Computed values

compound & space group & case & theory & workfunction [eV] \\
\hline
CaAuSn & Imm2, orthorhombic & (101) facet, outermost layer Ca, subsurface 2 Sn & r²SCAN & 2.8 \\